OFR2 predicts that a neutral Ta interstitial in HfZrTaS6 (space group P312) (27-atom cell, from the pure elements) (remark: doubtful: it includes the strain energy of another functional's geometry) has a ΔE_f of -0.38 eV.
r²SCAN+D3(BJ) gives the (110) face of HfS (hafnium monosulfide) (space group I4_1md, no. 109) (13.1 Å film) an E_surf of 2.05 J m-2.
HSE06 predicts that Bi2AsS2 (space group C2/m, no. 12) has a volume per atom of 26.3 Å³ per atom.
HSE06+D3 predicts that a 2D sheet of ordered MoS1.5Te0.5 (space group P2/m, no. 10) (3 layers) has a computed E_g (direct) of 1.808 eV.
PBEsol gives the Ti-Nb-W-Cu compound Ti4NbW3Cu4 (space group I4mm, no. 107) a formation energy of -0.12 eV atom⁻¹.
rMS-RPBEl gives the (100) face of CdZn2STe2 (space group I-4m2, no. 119) (6.3 Å film) a VBM depth below vacuum of 5.04 eV.
r²SCAN+D3(BJ) predicts that In substituting for Si in reidite (ZrSiO4) (space group I41/a) (1 in 10) has a total spin magnetic moment of the cell of 1 μB and a largest on-site spin moment of 0.081 μB.
LDA gives the Nb-Pd compound NbPd (space group P4/mmm, no. 123) a density of states within about 0.2 eV of the Fermi energy of 0.827 states/eV per atom and an average Fermi velocity of 4.940 10⁵ m/s.
LDA gives the Va_La× defect in rubidium lanthanum sulfide (RbLaS2) (space group R-3m, no. 166) (28-atom cell, from the pure elements) (remark: doubtful: it includes the strain energy of another functional's geometry) a ΔE_f of 10.42 eV.
r²SCAN+D4 gives a neutral H interstitial in CdZn6O7 (space group C2) (28-atom cell, from the pure elements) a ΔE_f of 0.93 eV.
r2SCAN predicts that barium strontium lutetium oxide (BaSr2Lu4O9) (space group R3, no. 146) has a volume per atom of 15.7 Å³ per atom.
HSE06 predicts that ordered Cd0.75Hg0.25S (space group Pm-3m, no. 221) has a computed bandgap of 0.00 eV.